| Formula | Space group | System | Method | Remark | Result |
|---|---|---|---|---|---|
| ordered Hf0.5Zr0.5O2 | #7 | N_i, N↑ − N↓ equivalent to 0 μB at q = +5 and 1 μB at q = +4, higher-lying local minimum at q = +5 | HISS | a lower electronic state was found; one charge is never the lowest (negative U); an unsure charge correction; a lower structure may be missing; the host also self-traps holes; such values missed their lab check | vertical photoionization energy for hole emission from charge state +5 2.27 eV |
| zinc blende GaP | #216 | Ga_i, charge +3, atom: P with 5 Ga at 2.38 to 2.53 Å, 2.4 Å from the defect | r²SCAN ΔSCF | such values missed their lab check, which had only other elements; one k-point can split like atoms by about 0.3 eV | P 2p core-level binding energy shift from the defect-free crystal 1.20 eV; initial-state contribution to the P 2p core-level shift relative to the perfect crystal 1.30 eV; screening contribution to the P 2p binding-energy shift with respect to the pristine crystal -0.10 eV |
| cubic PtAl2 | #225 | fluorite structure, (001)[110] shear, other stress components relaxed | DFT-PBEsol | - | shear force per unit deformed area at 1.4% shear strain 0.67 GPa; shear force per unit deformed area at 3.5% shear strain 1.59 GPa; shear force per unit deformed area at 7% shear strain 3.21 GPa |
| the gas-phase protolysis Ru(Me-amd)2(CO)2 + HN(CH3)2 → Ru(N(CH3)2)(Me-amd)(CO)2 + HMe-amd | - | HMe-amd: N,N'-dimethylacetamidine, Me-amd: N,N'-dimethylacetamidinate | r²SCAN-D4//ωB97X-D3(BJ) (ωB97X-V for some structures) | the same calculation in ωB97M-V missed its lab check on transition metals' reaction enthalpies | heat of reaction ΔH at 298 K 95.4 kJ mol⁻¹ |
| wurtzite GaN | #186 | Cd_Ga-Ca_Ga associate, charge -1, spin 1/2, about Cs symmetry, nucleus: Ga with 4 N at 1.90 to 1.94 Å, 1.9 Å from the atom with the most spin, mean of 2 alike | r²SCAN on HSE06 geometries | - | CQ(⁶⁹Ga) 10.3 MHz; site spin magnetisation (Voronoi-cell integration) -0.006 electrons |
| first saddle point on the pathway for aqueous-phase Si–N cleavage by HF in a SiF3–NHSiH3 cluster representing silicon nitride | - | 2 further explicit waters, etchant at 1 mol/L, associative path; at this point: Si-F forms and H transfer | ωB97M-V/SMD//B3LYP-D4 | - | Si-N WBO (bond to leaving group) 0.85; central Si atomic charge (IAO) 2.04 e; net atomic charge of the leaving N from IAO population analysis -1.21 e; Wiberg bond index (WBI) for the incipient Si–F bond 0.14 |
| HCN(ads) on RuAl(110) with Al/Ru termination | - | - | detailed balance with unit sticking on r²SCAN+rVV10//rev-vdW-DF2 | the same calculation in rev-vdW-DF2 missed its lab check on binding energies; the slab's lower magnetic state isn't used | desorption rate constant at 200 °C, log10(k/s⁻¹) -9.9; desorption rate constant at 300 °C, log10(k/s⁻¹) -5.2; desorption rate constant at 400 °C, log10(k/s⁻¹) -1.9 |
| amorphous SiO2 with 1.4 free OH per nm² | - | etch step (*O)3Si(OH) + HF(g) + NH3(g) → (*O)2SiF(OH) + *OH + NH3(g) (HF breaking the Si-O back bond, with NH3 as the proton's relay), at the Si that starts bonded to O at 1.62, O at 1.63, O at 1.65 and O at 1.66 Å, whose 1.66 Å bond breaks, 1.45 nm² cell | r²SCAN+rVV10 | one patch of a glass that a learned potential made; one site of one small amorphous model; the saddle covers only a later part of the step; the saddle may be that of another motion; the surface is metastable, as it has a lower form | change in the slab's outward dipole per simulation cell on going from the unreacted surface to the saddle point 0.42 e Å |
| gas-phase ligand exchange between NiCl2 and GeH4 to form NiHCl and GeH3Cl | - | - | ωB97X-D3(BJ) | - | length of the new nickel–hydrogen bond in the first reaction product 1.52 Å; Ni-H Mayer BO (bond formed, product 1) 0.96; Hirshfeld charge q(Ni) in the first product 0.42 e; distance between the newly bonded Ge and Cl atoms in the second product 2.15 Å; Mayer bond order of the new Ge-Cl bond in the second product 1.01; q(Ge) (Hirshfeld, second product) 0.33 e |
| amorphous Hf2Si2O5N2 | - | reaction Hf-N + HCl → Hf-Cl + H-N of one molecule with one Hf-N bond, at one 2.12 Å bond picked for a low transition state, with the attacked Hf bonded to 3 O and 2 N, and the leaving N to 1 Si and 2 Hf at angles of 99° and 135° to the bond | r²SCAN+rVV10 | barely checked against measurements; a learned potential made the glass; probably about 0.2 eV too low, to judge by coupled cluster on molecules; the search is unsure in glasses with a metal; the attacked bond doesn't fully break | energy of the transition state with respect to the separated reactants (free molecule and glass) 0.68 eV; ΔE‡ relative to the molecule's lowest minimum beside the bond 0.43 eV |
| gas-phase reaction LaCp2(SMe) → LaCp2 + SMe | - | - | a collision-limit estimate on ωB97M-V//PBE0-D3(BJ) | not checked against measurements | upper bound on log10(k∞/s⁻¹) at 200 °C -22.3; upper bound on log10(k∞/s⁻¹) at 300 °C -15.1; upper bound on log10(k∞/s⁻¹) at 400 °C -10.0 |
| intermediate of the gas-phase ligand exchange TiCpCl3 + Al(CH3)3 → Ti(CH3)Cl3 + Al(CH3)2Cp | - | 2S+1 = 1, both reactant-side and product-side bonds present | ωB97X-D3(BJ) | - | r(Ti–C) of the scissile bond 2.65 Å; Mayer bond order of the Ti–C bond broken in the reaction 0.55; r(Al–C) of the scissile bond 2.02 Å; Mayer bond order of the Al–C bond broken in the reaction 0.67; Ti-C bond distance (bond that forms during the reaction) 2.34 Å; titanium-carbon bond order from Mayer analysis for the bond that the reaction forms 0.59 |